Computed values

DFT (LDA) predicts that Fe4CoNiB4 (space group C2/m) (remark: doubtful: it includes the strain energy of another functional's geometry) has an energy of mixing from Fe2NiB2 and Fe2CoB2 in the Cmmm structure of 5.891 meV/atom.